Calculated properties

The reaction Ru(EtCp)(dmpd) → C14H19Ru* + H* (by C-H scission; Ru(EtCp)(dmpd) = (2,4-dimethylpentadienyl)(ethylcyclopentadienyl)ruthenium) at a full inhibitor layer of 3-hexyne (bound by hexyne → C6H9* + ½ H2; 2.7 per nm²), less one molecule per cell, on clean (111) facet of Cu (surface cell area 1.48 nm²) was studied in r2SCAN+rVV10 (remark: an unconfirmed saddle; the inhibitors move aside, over an unknown barrier), where its Bader atomic charge of the Cu atom taking part in the reaction, at the transition state equals 0.17 e, its Bader atomic charge of the C atom taking part in the reaction, at the transition state equals -0.31 e and its Bader atomic charge of the H atom taking part in the reaction, at the transition state equals -0.04 e.